Sr8ZnAg [Cmmm, no. 65] / vdW-DF3-opt1 (remark: doubtful: it includes the strain energy of another functional's geometry) / mixing energy relative to Sr4Zn and Sr4Ag in the I4/mmm structure 4.943 meV atom⁻¹